Simulation summary

r2SCAN meta-GGA run on MgZn2WO6 (R3), neutral O vacancy (4-fold site), 40-atom cell finished: theoretical largest energy gap near the Fermi level = 1.490 eV, theoretical HOMO-LUMO gap = 1.490 eV
HISS run on Bi2S2Se, neutral selenium-site vacancy in a sheet, supercell size: 35 atoms finished: theoretical largest energy gap near the Fermi level = 1.131 eV, theoretical HOMO-LUMO gap = 0.887 eV